Au2Nb3Ti3 (R32) was studied in r2SCAN+rVV10, where its density of states within about 0.2 eV of the Fermi energy equals 0.610 states/eV per atom.
Ru2AlB2 (P4/mbm) was studied in HSE06, where its density of states within about 0.2 eV of the Fermi energy equals 0.247 states/eV per atom.
Within SCAN+rVV10, Ni4Nb (I4/m) is found to have a density of states within about 0.2 eV of the Fermi energy of 1.146 states/eV per atom.
Within r2SCAN, In2CuLaSi (Imm2) is found to have a density of states within about 0.2 eV of the Fermi energy of 0.446 states/eV per atom.
Ge3Si2C (I-4m2) (+1% biaxial strain in the (001) plane) was studied in MVS, where its density of states within about 0.2 eV of the Fermi energy equals 0.013 states/eV per atom.
Within r2SCAN-L, CuAuNi2 (P4/mmm) is found to have a density of states within about 0.2 eV of the Fermi energy of 1.000 states/eV per atom, an average vF of 3.114 10⁵ m/s, a spin polarization near EF of -62.99 % and a maximum spin magnetic moment on a single atom of 0.417 Bohr magnetons.
Within vdW-DF-cx, ditungsten trinitride (P6_3/mmc) is found to have a density of states within about 0.2 eV of the Fermi energy of 0.402 states/eV per atom.
La2AsBi (R-3m) was studied in MS-PBEl, where its density of states within about 0.2 eV of the Fermi energy equals 0.146 states/eV per atom.
Within SOGGA, AlGa2 (P4/mmm) (remark: doubtful) is found to have a density of states within about 0.2 eV of the Fermi energy of 0.409 states/eV per atom.
Within HSEsol, GaPt2Hf (P6_3/mmc) is found to have a density of states within about 0.2 eV of the Fermi energy of 0.287 states/eV per atom.
Within OFR2, Fe2P-type Pd2Ge is found to have a density of states within about 0.2 eV of the Fermi energy of 0.248 states/eV per atom.
Within PBEsol, VTiGe (I4/mmm) (under uniaxial strain of -0.5% in the [100] direction) is found to have a density of states within about 0.2 eV of the Fermi energy of 0.564 states/eV per atom, an E(ε) − E(0) of 0.046 meV/atom and a stress along the uniaxial loading direction (positive for tension) of -0.191 GPa.
Zn4MoTa (F-43m) (constrained to the ZrMoZn4 lattice) was studied in r2SCAN, where its density of states within about 0.2 eV of the Fermi energy equals 0.392 states/eV per atom, its direction-averaged Drude plasma frequency equals 3.335 eV and its directionally averaged resistivity–mean free path product equals 18.77 10⁻¹⁶ Ω m².
SnAuSb2 (Cmmm) (under 2 GPa) was studied in rev-vdW-DF2 (remark: doubtful), where its density of states within about 0.2 eV of the Fermi energy equals 0.477 states/eV per atom.
hafnium digermanide (Cmcm) (ε_biax = -3% in the (010) plane) was studied in optB88-vdW, where its density of states within about 0.2 eV of the Fermi energy equals 0.290 states/eV per atom, its E(ε) − E(0) equals 23.43 meV/atom and its mean in-plane normal stress in the tension-positive convention equals -7.103 GPa.
Within SCAN, α′-Ag3In (Pm-3m) is found to have a density of states within about 0.2 eV of the Fermi energy of 0.291 states/eV per atom and an average vF of 12.65 10⁵ m/s.